Calculated properties

## ordered GaP0.875As0.125 (space group F-43m)
HSE06 hybrid DFT results
calculated smallest direct gap: 2.120 eV